Simulation summary

Al3Sc (Pm-3m), L12 structure, in shear on (001) along [100], other stresses relaxed by r2SCAN -> distance between the Al-Al neighbours that the load stretches most (at 17.5% shear strain) 3.232 Å, distance between the Al-Al neighbours that the load stretches most (at 21% shear strain) 3.316 Å